Calculated properties

According to DFT (PBE), Pb2ZrRuO6 (lead zirconium ruthenium oxide) (space group #12) has a mean distance from the Pb site to its 12 nearest neighbours of 2.886 Å.